r²SCAN+rVV10 on rescaled rev-vdW-DF2 geometries predicts that outward diffusion of N at the stepped Ru(10-15) surface (the most weakly bound atom of an adsorbed layer of 4.9 N atoms/nm² (5 per cell), with the others left on the surface, from its most stable site 2.15 to 4.3 Å deep to that up to 2.15 Å deep) (remark: not checked against measurements; not the effective barrier, as the route passes a lower minimum that would trap the atom) has an energy of the saddle point relative to the starting site (without zero-point energy) of 1.12 eV.

BEEF-vdW on rescaled rev-vdW-DF2 geometries gives the outward F diffusion step at the CoSi₂(110) surface terminated by Co and Si (F coverage 9.9 atoms/nm² (8 per cell), most weakly bound atom moving from its most stable subsurface site (depth ≤ 2.15 Å) to its most stable surface site, the rest staying adsorbed) (remark: not checked against measurements; the shallow and deep sites lie at nearly one depth; the layer reconstructs the surface, and other reconstructions may be lower; the saddle leads to a state with another adatom moved; not the effective barrier, as the route passes a lower minimum that would trap the atom) an energy of the saddle point relative to the starting site (without zero-point energy) of 0.16 eV.

RPBE on rescaled rev-vdW-DF2 geometries gives P migration toward the Al-terminated (110) face of Al₃Ti from below (1.4 P atoms/nm², from the lowest-energy site at a depth of 2.15–5 Å to the lowest-energy site within 2.15 Å below the surface) (remark: not checked against measurements; metastable, as a structure with a displaced host atom lies over 1 eV lower; the saddle leads to a state with a displaced host atom; not the effective barrier, as the route passes a lower minimum that would trap the atom) an energy of the saddle point relative to the starting site (without zero-point energy) of 0.31 eV.

rev-vdW-DF2 gives outward diffusion of Cl at the Cu(111) surface (2.0 Cl atoms/nm², from its most stable site 2.15 to 4.3 Å deep to that on the surface) (remark: not checked against measurements; a whole plane shifted sideways, so it may depend on the slab's size; metastable, as a structure with a displaced host atom lies lower; the saddle leads to a state with a displaced host atom; not the effective barrier, as the route passes a lower minimum that would trap the atom) an energy of the saddle point relative to the starting site (without zero-point energy) of 0.02 eV.

BEEF-vdW on rescaled rev-vdW-DF2 geometries gives outward diffusion of Cl at the Al/Ru-terminated RuAl(110) surface (1.3 Cl atoms/nm², from its most stable site 2.15 to 4.3 Å deep to that on the surface) (remark: not checked against measurements; metastable, as a structure with a displaced host atom lies lower; the saddle leads to a state with a displaced host atom; not the effective barrier, as the route passes a lower minimum that would trap the atom) an energy of the saddle point relative to the starting site (without zero-point energy) of 0.50 eV.

r²SCAN+rVV10 on rescaled rev-vdW-DF2 geometries predicts that the outward O diffusion step at the CoSi(100) surface terminated by Co and Si (most weakly bound atom of a 5.1 atoms/nm² O adlayer (4 per cell), the rest remaining adsorbed, from its most stable site at a depth of 2.15–4.3 Å to its most stable subsurface site within 2.15 Å of the surface) (remark: not checked against measurements; the slab may have a lower magnetic state; magnetic, but relaxed without spin; not the effective barrier, as the route passes a lower minimum that would trap the atom) has an energy of the saddle point relative to the starting site (without zero-point energy) of 1.03 eV.

rev-vdW-DF2 predicts that outward diffusion of O at the Al/Co-terminated CoAl(110) surface (the most weakly bound atom of an adsorbed layer of 4.4 O atoms/nm² (3 per cell), with the others left on the surface, from its most stable site 2.15 to 4.3 Å deep to that up to 2.15 Å deep) (remark: not checked against measurements; magnetic, but relaxed without spin; not the effective barrier, as the route passes a lower minimum that would trap the atom) has an energy of the saddle point relative to the starting site (without zero-point energy) of 0.09 eV.

rev-vdW-DF2 gives inward diffusion of P at the Si-terminated tetragonal WSi2(112) surface (1.2 P atoms/nm², from its most stable site up to 2.15 Å deep to that 2.15 to 4.3 Å deep) (remark: not checked against measurements; a host atom moved far off its site; metastable, as a structure with a displaced host atom lies over 1 eV lower; the saddle leads to a state with a displaced host atom; not the effective barrier, as the route passes a lower minimum that would trap the atom) an energy of the saddle point relative to the starting site (without zero-point energy) of 1.99 eV.

RPBE on rescaled rev-vdW-DF2 geometries gives P in-diffusion at Si-terminated IrSi(011) (b<a<c axes, P at 1.3 atoms per nm², from the minimum-energy site in the 0–2.15 Å depth range to the minimum-energy site in the 2.15–4.3 Å depth range) (remark: not checked against measurements; a host atom moved far off its site; metastable, as a structure with a displaced host atom lies over 1 eV lower; a whole plane shifted sideways, so it may depend on the slab's size; the saddle leads to a state with a displaced host atom; not the effective barrier, as the route passes a lower minimum that would trap the atom) an energy of the saddle point relative to the starting site (without zero-point energy) of 1.44 eV.

rev-vdW-DF2 gives hydrogen outdiffusion at the tungsten (110) surface (H coverage 15.8 atoms/nm² (9 per cell), most weakly bound atom moving from its most stable subsurface site (depth ≤ 2.15 Å) to its most stable surface site, the rest staying adsorbed) (remark: not checked against measurements; metastable, as a structure with another adatom moved lies lower; the saddle leads to a state with another adatom moved; not the effective barrier, as the route passes a lower minimum that would trap the atom) an energy of the saddle point relative to the starting site (without zero-point energy) of 0.08 eV.

BEEF-vdW on rescaled rev-vdW-DF2 geometries gives silicon outdiffusion at the palladium (111) surface (1.7 silicon atoms per square nanometre, from its most stable site 2.15 to 4.3 Å down to its most stable site on the surface) (remark: not checked against measurements; metastable, as a structure with a displaced host atom lies lower; the saddle leads to a state with a displaced host atom; not the effective barrier, as the route passes a lower minimum that would trap the atom) an energy of the saddle point relative to the starting site (without zero-point energy) of 0.37 eV.

RPBE on rescaled rev-vdW-DF2 geometries predicts that outward diffusion of F at the Al-terminated γ-TiAl(110) surface (indices of the four-atom cell, the most weakly bound atom of an adsorbed layer of 10.2 F atoms/nm² (7 per cell), with the others left on the surface, from its most stable site 2.15 to 5 Å deep to that up to 2.15 Å deep) (remark: not checked against measurements; a whole plane shifted sideways, so it may depend on the slab's size; not the effective barrier, as the route passes a lower minimum that would trap the atom) has an energy of the saddle point relative to the starting site (without zero-point energy) of 0.18 eV.